Simulation summary

low-density a-InGaZnO₄ model with ρ = 4.75 g·cm⁻³, Zn atom (bonded to 4 O; 3.61 Å from the defect) at an O vacancy (charge +2; the missing O was bonded to 3 In and 1 Ga; nearest metals In at 2.4 Å, In at 2.6 Å, Ga at 2.7 Å, In at 3.0 Å and Zn at 3.6 Å) / DFT (r2SCAN) (remark: such values missed their lab check; a learned potential made the glass; the structure isn't a minimum in HSE06; includes a lasting rearrangement of the glass; the sign means little, as η is near 1) / nuclear quadrupole coupling constant C_Q of ⁶⁷Zn: 33.9 MHz / η (EFG): 0.91